Simulation summary

Compound	Space group	Theory	V/N [Å³/atom]
cubic VCo2Al	#225	PBEsol	11.5